Simulation summary

LiTiO(AsO₄) (Pnma); DFT (r2SCAN); number of electrons in occupied 2p states per O atom 5.0; centre of gravity of the occupied O 2p states with respect to the top of the valence band -2.26 eV
NaBi(CO3)2 (C2/c); DFT (r2SCAN); number of electrons in occupied 2p states per O atom 4.8; centre of gravity of the occupied O 2p states with respect to the top of the valence band -3.25 eV